DFT results

Crystal  Symmetry  Functional  Elastic constant C33 [GPa]  Elastic constant C44 [GPa]  Poisson's ratio (Hill average)
Mg3ZnAg2  P4/mmm  HSE  85.64  53.05  0.306